* PdFe<sub>3</sub>P<sub>2</sub> (space group Pmc2<sub>1</sub>, no. 26): r2SCAN shortest Fe–P distance 2.14 Å, shortest Pd–P distance 2.46 Å